Simulation summary

With DFT-r2SCAN, we obtain for Tl₉Pd₁₃ [P-3m1, #164] a Bader partial charge averaged over Pd sites of -0.23 e and a Bader partial charge averaged over Tl sites of 0.33 e.